Simulation summary

crystal & space group & system & theory & remark & result \\
\hline
CsHg$_{2}$InSe$_{4}$ & #23 & sulfur substitutional on selenium (S$_{Se}$), 1/16 substitution & r2SCAN+D4 & doubtful: it includes the strain energy of another functional's geometry & substitutional energy -0.1 eV \\
AgInSn$_{3}$ (001) surface & #12 & 5.8 Å thick & r2SCAN+SOC & doubtful: it includes the strain energy of another functional's geometry & surface energy σ 0.3 J/m^2 \\
OPoSr$_{2}$ (001) surface & #129 & 9.5 Å thick & r2SCAN+D3(BJ) & - & VBM depth below vacuum 4.5 eV \\
MgO$_{3}$Zn$_{2}$ & #38 & neutral missing magnesium atom (v$_{Mg}$) (site 2 of 2), 24-atom host supercell, chemical potentials taken from the elemental phases & rVV10 & - & E$_{f}$ 7.6 eV \\
trigonal F$_{6}$Li$_{2}$Zr (11$\bar{2}$0) surface & - & 5.0 Å thick & DFT-r2SCAN & - & mean distance to the closest neighbouring atom 1.914 angstrom; z$_{max}$ − z$_{min}$ of the slab's atomic positions 3.574 angstrom; minimum atomic pair distance r$_{min}$ 1.850 angstrom \\
monteponite (CdO) & - & gallium substitutional on cadmium (Ga$_{Cd}$), 1/16 substitution & DFT-r2SCAN & - & lattice parameter a 4.690 angstrom; mean dopant–neighbour distance over the 6 closest atoms 2.073 angstrom; change in average atomic volume -1.014 % \\
Pb4SnTe5 & I4/mmm & (100) surface, 4.5 Å film & DFT-PBEsol & - & electron affinity (EA) 3.7 eV \\
Rh4NiIn5 & P4/mmm & (110) surface, 8.8 Å film & DFT-r2SCAN & - & workfunction 4.6 eV \\
Zr4GaPN2 & P-6m2 & neutral P vacancy, 32-atom cell & r2SCAN+SOC & - & N(E) within ~0.4 eV of E$_{F}$ 0.344 states/eV per atom \\
WPt5 & R32 & - & DFT-PBEsol & without LO-TO splitting & highest optical phonon frequency at Γ 190 cm⁻¹ \\
FeIr$_{8}$MnTa$_{6}$ & #71 & - & DFT-r2SCAN & - & calculated electronic band gap 0.0 eV \\
Th2NSbO & - & (100) film, about 10 Å thick, with Hf for the outermost Th & DFT-HSE06 & - & calculated electronic band gap 0.0 eV \\
Cs3Ag3As2 & R-3m & - & PET-OMat-S+D3(BJ) (machine-learned potential) & - & ΔE$_{f}$ -0.3 eV/atom \\
Sc5PtNi4 & P4/mmm & - & MACE-MPA-0 (machine-learned potential) & - & ΔE$_{f}$ -0.6 eV/atom \\
AlAsGa$_{5}$N$_{5}$ & #8 & oxygen substitutional on nitrogen (O$_{N}$) (site 3 of 5), 1/15 substitution & DFT-PBEsol & - & N(E) within ~0.4 eV of E$_{F}$ 0.082 states/eV per atom \\
NTiZr (010) surface & #12 & 6.3 Å thick & r2SCAN+rVV10 & - & surface energy σ 2.6 J/m^2 \\
Ba$_{2}$Cu$_{4}$Ge$_{3}$Sn & #115 & neutral missing barium atom (v$_{Ba}$), 30-atom host supercell, chemical potentials taken from the elemental phases & DFT-r2SCAN & - & E$_{f}$ 3.6 eV \\
Bi$_{2}$OS$_{2}$ & #129 & - & r2SCAN+D4 & - & median optical transition energy E$_{med}$ 3.335 eV \\
Ge$_{3}$Ru$_{4}$V (100) surface & #139 & 6.3 Å thick & DFT-HSE06 & doubtful: it includes the strain energy of another functional's geometry & surface energy σ 1.8 J/m^2 \\
Cr$_{2}$FeS$_{4}$ (001) surface & #12 & 10.2 Å thick & PBEsol+DMFT & - & maximum PM-phase persistent d-shell moment 3.741 μ_B; largest instantaneous d-shell magnetic moment 3.904 μ_B \\
Sr2CaSbBr3 & P4/mmm & neutral Sr-on-Ca antisite, 28-atom cell & DFT-r2SCAN & - & avg. 1NN radial relaxation around the defect (+ outward, − inward) 0.064 angstrom; maximum displacement of a host atom from its unrelaxed position 0.072 angstrom \\
Al$_{2}$IrMg$_{4}$Pt (11$\bar{2}$0) surface & #187 & 10.8 Å thick & r2SCAN+SOC & - & workfunction 4.2 eV \\
S$_{4}$V$_{3}$ (110) surface & #12 & 12.2 Å thick & DFT-PBEsol & not the ground state & mean distance to the closest neighbouring atom 2.275 angstrom; z$_{max}$ − z$_{min}$ of the slab's atomic positions 11.59 angstrom; minimum atomic pair distance r$_{min}$ 2.205 angstrom \\
AgSbTe$_{2}$ & #164 & neutral silver antisite on the antimony site (Ag$_{Sb}$) (site 2 of 2), 36-atom host supercell, chemical potentials taken from the elemental phases & DFT-HSE06 & doubtful: it includes the strain energy of another functional's geometry & E$_{f}$ -1.0 eV \\
InNb$_{5}$ (101) surface & #123 & 9.6 Å thick & r2SCAN+SOC & - & N(E) within ~0.2 eV of E$_{F}$ 0.758 states/eV per atom \\
AgAl$_{2}$Ti & #123 & neutral titanium antisite on the aluminum site (Ti$_{Al}$), 32-atom supercell & DFT-PBEsol & - & N(E) within ~0.4 eV of E$_{F}$ 0.574 states/eV per atom \\
wurtzite GaP & #186 & cobalt substitutional on gallium (Co$_{Ga}$), 1/18 substitution & DFT (LDA) & - & total magnetic moment per cell 1.985 μ_B; largest atomic spin magnetic moment 1.295 μ_B \\
PdCu4 & C2/m & - & DFT-HSE06 & - & N(E) within ~0.4 eV of E$_{F}$ 0.234 states/eV per atom \\
Au$_{2}$Pt & #139 & nickel substitutional on platinum (Ni$_{Pt}$), 1/9 substitution & DFT-HSE06 & - & substitutional energy 0.4 eV \\
GaVCGe & - & sheet & DFT-PBEsol & - & N(E) within ~0.4 eV of E$_{F}$ 0.555 states/eV per atom \\
MgSSe$_{3}$Zn$_{3}$ (11$\bar{2}$0) surface & #156 & 6.0 Å thick & DFT-HSE06 & - & calculated minimum vertical band gap 3.477 eV \\
Y3Pd3Ag2 & P63/mcm & (10-11) surface, 6.6 Å film & DFT-HSE06 & - & workfunction 3.2 eV \\